{"formula": "Ta3W2Mo2 (1 0 0) surface", "sg": "P-1", "case": "8.1 Å film", "xc": "vdW-DF-cx", "work function [eV]": 4.17}